DFT results

| formula | symmetry | theory | transverse sound velocity v_t of the polycrystalline aggregate [km/s] | Debye temperature (elastic) [K] | measured |
|---|---|---|---|---|---|
| InSnIBr2 | C2/m | PET-MAD-S 1.6 (machine-learned potential) | 1.011 | 98.94 | - |
| CuAu-type CuInS2 | - | DFT-HSE06 | 2.427 | 291.0 | CuInS2 (I-42d): Debye temperature = 264 K (bulk) |
| Ga4TeS3Se2 | Cm | DFT-PBEsol | 1.988 | 220.4 | - |
| ZnLi2Br3Cl | No. 8 | PET-OMAD-S+D3(BJ) (machine-learned potential) | 1.457 | 169.2 | - |
| PbFe5 | No. 164 | DFT-HSE06 | 2.252 | 307.0 | - |
| PbMg2SiPAs3 | No. 1 | DFT-PBEsol | 2.276 | 258.2 | - |
| NiCoBaP2 | No. 119 | DFT-PBEsol | 2.614 | 335.2 | - |
| ZnCd5S4Te2 | P1 | MACE-MPA-0 (machine-learned potential) | 1.768 | 194.5 | - |